DFT results

Crystal  Space group  Case  Functional  Remark  Result
LaMn3Cr4O12  Im-3  -  r²SCAN  -  G 113 GPa; E 289 GPa
Ti2Co6NiSi3  P-3m1  -  r²SCAN  -  formation enthalpy -0.52 eV/atom
MgZn2Be2Te5  Pc  -  r²SCAN+rVV10  -  density ρ 5.06 g/cc; energy relative to competing phases 34 meV per atom; cohesion energy 3.12 eV/atom
CsBi  P212121  -  r²SCAN+rVV10  -  total magnetic moment per atom 0.00 Bohr magnetons per atom
Mg13Sn3B7  P-3  -  r²SCAN  -  formation enthalpy -0.07 eV/atom
BiMg2Se3F  P21/m  -  r²SCAN+rVV10  -  average volume per atom 22.0 A^3/atom
FeScRuO5  P2/m  -  r²SCAN+U  -  maximum atomic magnetic moment μ_max 3.74 μB; volume magnetization μ_0M 0.00 T; energy change from FM to the most stable non-FM ordering -87 meV per magnetic atom
Fe4SnSe3S2  P-1  -  r²SCAN+rVV10  -  maximum atomic magnetic moment μ_max 2.95 μB; volume magnetization μ_0M 0.00 T
Be2SbO3F  R3  -  r²SCAN+rVV10  -  total magnetic moment per atom 0.00 Bohr magnetons per atom
Fe3Mo5O12  P1  start: HSE06  spin-polarised G0W0 from HSE06  -  energy of the lowest unoccupied d state relative to the CBM (G0W0 on HSE06) 0.00 eV
RuSnSi2As5  P4mm  -  r²SCAN+rVV10  -  total magnetic moment per atom 0.00 Bohr magnetons per atom
Sc4ZrN2  C2/m  -  r²SCAN  the magnetic order is undecided  maximum atomic magnetic moment μ_max 0.44 μB; volume magnetization μ_0M 0.00 T; absolute value of the spin polarization at E_F 0.00 %; energy change from FM to the most stable non-FM ordering -2 meV per magnetic atom
Ca2Sc2O5  Cmcm  -  r²SCAN  -  theoretical minimum direct band gap 3.88 eV
Ni2InAlO5  P-1  -  r²SCAN+U  -  density ρ 5.90 g/cc; energy relative to competing phases 43 meV per atom
wurtzite LiF  -  -  r²SCAN  -  total magnetic moment per atom 0.00 Bohr magnetons per atom
Rb2K2ZrPo4  P4/nmm  -  r²SCAN  the magnetic order is undecided  maximum atomic magnetic moment μ_max 0.25 μB; volume magnetization μ_0M 0.01 T; absolute value of the spin polarization at E_F 30 %; energy change from FM to the most stable non-FM ordering 2 meV per magnetic atom
calciborite (CaB2O4)  -  (010) surface  r²SCAN  -  surface formation energy 0.44 J/m^2
LiMn2O4  Imma  double counting: following, bands: pbesol, kelvin: 600  PBEsol+DMFT at 600 K  -  magnetic-ion contribution to the states at the poorer edge of the DMFT gap (0 if there is no gap or a wide band sets it) 27 %
Sc4Pt5Si3  Pm  -  r²SCAN  -  density ρ 10.13 g/cc; energy relative to competing phases 73 meV per atom; cohesion energy 6.08 eV/atom; total density of states (TDOS) at E_F 0.50 per eV per atom
Zn7Be5Si6O24  P1  -  HSE06  -  theoretical minimum direct band gap 5.74 eV; density ρ 3.86 g/cc; energy relative to competing phases 19 meV per atom
Fe2UO6(10-10) surface  P-31m  -  r²SCAN  -  surface formation energy 1.13 J/m^2
GaTi2TaO8  P21/m  -  r²SCANh  -  theoretical minimum direct band gap 3.33 eV; density ρ 6.21 g/cc
MgNiZrO4  P1  -  r²SCAN+U  -  density ρ 5.13 g/cc; energy relative to competing phases 96 meV per atom
double perovskite NaLa2RuO6  -  -  r²SCAN  -  maximum altermagnetic spin splitting 0.13 eV; average altermagnetic spin splitting 0.019 eV; stabilization energy of the best altermagnetic state over the best non-altermagnetic state 0.0 meV per magnetic atom
Mg2WFe  P4/nmm  -  r²SCAN  -  density ρ 6.70 g/cc; energy relative to competing phases 116 meV per atom; cohesion energy 3.90 eV/atom; total density of states (TDOS) at E_F 0.73 per eV per atom
ZnGaPO  P21  -  r²SCAN+rVV10  -  density ρ 4.75 g/cc; cohesion energy 3.77 eV/atom
KSbTeSe(110) surface  P21/c  -  r²SCAN+rVV10  -  surface formation energy 0.22 J/m^2
Mn4Fe3Se8  P-3m1  -  r²SCAN  -  formation enthalpy -0.64 eV/atom
AgZn2AlTe4  I-42m  light: 638, lifetime: 1, gap: HSE06, bands: semilocal  HSE06, with r²SCAN's spin-orbit correction  -  theoretical cell absorber E_g 1.87 eV
MgB4O7  Iba2  -  r²SCAN+rVV10  -  formation enthalpy -2.66 eV/atom
LiCoTe  P4/nmm  -  r²SCAN  -  formation enthalpy -0.41 eV/atom
InSbTe  R-3m  -  r²SCAN+rVV10  -  density ρ 5.74 g/cc; energy relative to competing phases 35 meV per atom; cohesion energy 2.91 eV/atom; total density of states (TDOS) at E_F 0.03 per eV per atom